DFT results

orthorhombic BaLaAuTe2Se (Cmcm, No. 63) by hybrid DFT (HSE06) => high-frequency dielectric constant 7.93, n 2.82, optical birefringence 0.081, reflectivity below the band gap 0.227, α_e 31.4 Å³ per formula unit
orthorhombic AgMnPdO4 (Imma, No. 74) by hybrid DFT (HSE06) => high-frequency dielectric constant 7.50, n 2.74, optical birefringence 0.410, reflectivity below the band gap 0.216, α_e 13.9 Å³ per formula unit